Calculated properties

Q: What does PBE give for InGaAlAs$_3$ (P3m1) (remark: doubtful)?
A: The second-order elastic constant C$_{44}$ is 29.42 GPa, the isotropic Poisson ratio (VRH) is 0.275, the Vickers hardness (empirical model) is 4.602 GPa, the polycrystalline longitudinal sound velocity is 4.576 km s⁻¹, the v$_t$ (polycrystal) is 2.549 km s⁻¹ and the θ$_D$ from elastic constants is 286.2 K.

Task: estimate the PET-OMAD-S (machine-learned potential) result for Ir2GaPb (P-6m2).
Answer: second-order elastic constant C$_{44}$ 87.31 GPa and isotropic Poisson ratio (VRH) 0.398